r2SCAN+rVV10 gives N2 adsorbate on a hydroxylated monoclinic HfO2(-111) surface with terminal and bridging OH coverages of 2.3 and 2.3 per nm², respectively (adsorbed without dissociation, 0.76/nm²) a d_min(N_ads-Hf_surf) of 2.56 angstrom and a largest N-N bond length change, adsorbed minus free molecule of -0.001 angstrom.